NH<sub>2</sub>/NH<sub>3</sub>-terminated AlN(0001) (3:1, one ligand on every top Al) after HCl adsorption at 8.0 nm⁻² (1.00 nm² cell) was studied in r²SCAN+rVV10 (remark: the polar slab has an unscreened field), where its mean net atomic charge (Bader) of added H with 1 N neighbours equals 0.48 e and its d(H-N), mean for added H bonded to 1 N equals 1.037 Å. Within r²SCAN+rVV10, β-Si<sub>3</sub>N<sub>4</sub>(10-10) terminated with 4.5 NH<sub>2</sub> and 4.5 NH per nm², at an adsorbed HCl coverage of 3.0 per nm² (1.32 nm² cell) is found to have a mean Bader charge (added Cl held by hydrogen bonds alone) of -0.79 e. Si(110), with one H on each top Si atom, after replacing 0.8 H per nm² by I (1.25 nm² cell) was studied in r²SCAN+rVV10, where its mean net atomic charge (Bader) of added I with 1 Si neighbours equals -0.54 e and its d(I-Si), mean for added I bonded to 1 Si equals 2.489 Å.